| compound | space group | experimental value | theory | result |
|---|---|---|---|---|
| K2SnCl2I4 | C2/m | - | rev-vdW-DF2 | average electron effective mass 0.36 m_0 |
| Ti₂NiGa | No. 123 | - | r2SCAN | E_form -0.42 eV/atom |
| AgAlSe2 | P42/m | AgAlSe2 (chalcopyrite, I-42d): refractive index 2.47 | HSE06+BSE | 589 nm refractive index with excitonic contributions included 2.421 |
| FrCsAgInCl₆ | No. 216 | - | HSE06 | computed band gap 2.44 eV |